free-standing (010)-oriented film of polar orthorhombic HfO2 (Pmn21, 5 cation layers thick), clean slab, indexed to a 3.4 × 5.1 × 3.8 Å bulk cell by r2SCAN+rVV10 (remark: not checked against measurements) => surface excess stress parallel to the cell edge of length 5.09 Å (positive values indicate tension) 1.98 N/m, tension-positive surface stress at right angles to the cell's 5.09 Å side 1.31 N/m, abs. shear surface stress (along the 5.09 Å cell axis) 3.15 N/m